First-principles data

Task: estimate the ωB97M-V//r2SCAN+rVV10 result for SiH3Cl adsorbed on a-Si3N4 with an areal density of 4.3 per nm² for NH2 and 4.3 per nm² for NH (slab cell with a surface area of 1.16 nm²) (remark: not checked against measurements; one patch of a glass that a learned potential made; the slab has a lower form).
Answer: molecular adsorption energy (negative if bound) -0.89 eV

Task: estimate the LAK result for tetragonal LaIr2As2 [P4/nmm] (r2SCAN-optimized geometry).
Answer: ballistic conductance per area (across the (001) plane) 0.257 ×10¹⁵ S/m², ballistic conductance per area (across the (100) plane) 0.396 ×10¹⁵ S/m², ballistic conductance per area (across the (110) plane) 0.376 ×10¹⁵ S/m², ballistic conductance per area (across the (101) plane) 0.390 ×10¹⁵ S/m² and ballistic conductance per area (across the (111) plane) 0.374 ×10¹⁵ S/m²

Q: What does transition-state theory on rev-vdW-DF2//r2SCAN+rVV10 give for the reaction SiH2Cl2(g) → SiHCl2* + H* (dissociative adsorption) at neighbouring atoms of two dimers in one row (bare Ge and bare Ge) on clean Ge(001)-2×1 (2.56 nm² cell) (remark: r2SCAN+rVV10 missed its lab check on barriers)?
A: The log10 of the rate of crossing the barrier in s⁻¹ (from the gas at 1 Torr, per free site, 300 °C) is 0.3, the log10 of the rate of crossing the barrier in s⁻¹ (from the gas at 1 Torr, per free site, 400 °C) is 0.4, the log10 of the rate of crossing the barrier in s⁻¹ (from the gas at 1 Torr, per free site, 500 °C) is 0.5, the log10 of the rate constant of crossing the barrier in s⁻¹ (from the adsorbed state, 300 °C) is 8.2, the log10 of the rate constant of crossing the barrier in s⁻¹ (from the adsorbed state, 400 °C) is 8.7 and the log10 of the rate constant of crossing the barrier in s⁻¹ (from the adsorbed state, 500 °C) is 9.2.

Task: estimate the scalar-relativistic CCSD(T) result for an isolated pair of neutral Ne and Ta atoms (lowest electronic state found, spin-unrestricted) (remark: unlike r2SCAN's).
Answer: net number of unpaired spins (1.3 Å apart) 1

Task: estimate the r2SCAN-D4/SMD//B3LYP-D4 result for aqueous-phase H3PO4 attack cleaving the Hf–N linkage of the Hf(OH)3-NHHf(OH)3 cluster representing an oxidized hafnium nitride surface (3 extra explicit H2O, [etchant] = 1 M, incoming ligand coordinates to the metal first) (remark: this method missed its lab check; includes the metal's uptake of water; the metal may hold too few waters; forms with a further bridge, which can be much lower, were left out).
Answer: Gibbs energy of the reactant complex relative to the separated reactants (25 °C) -142.6 kJ/mol, Gibbs energy of the first transition state relative to the separated reactants (Hf-O forms, 25 °C) -129.6 kJ/mol, Gibbs energy of the intermediate relative to the separated reactants (with the bond whole and a new group other than water on the metal, 25 °C) -201.4 kJ/mol and Gibbs energy of the product complex relative to the separated reactants (25 °C) -251.4 kJ/mol

Q: What does CCSD(T)//ωB97X-D3(BJ) give for dissociative ionization of gas-phase RuFCl by electron impact to give RuF⁺ + Cl + 2e⁻ (remark: not checked against measurements)?
A: The thermochemical threshold energy at 0 K is 12.50 eV.

Task: estimate the LAK ΔSCF on r2SCAN geometries result for the nearest metal to an H on metal at interstitial H (charge -1) in amorphous In-Ga-Zn oxide (In:Ga:Zn = 2:1:2) (remark: not checked against measurements; a learned potential made the glass; some sites include a lasting rearrangement of the glass; most sites probably have a lower form).
Answer: scatter (1σ) of the core-level Zn 2p binding-energy shift (over 9 sites where that is Zn) 0.41 eV

Q: What does DFT-PBEsol give for tetragonal ZrO2 (P42/nmc) with cation sites 6.25% occupied by Sc and O sites 1.56% vacant for compensation and 3.12% vacant uncompensated (0 GPa, Zr30Sc2O61 quasirandom supercell, single configuration) (remark: not checked against measurements)?
A: The shortest edge of the pseudocubic cell is 5.061 Å, the middle edge of the pseudocubic cell is 5.062 Å and the longest edge of the pseudocubic cell is 5.148 Å.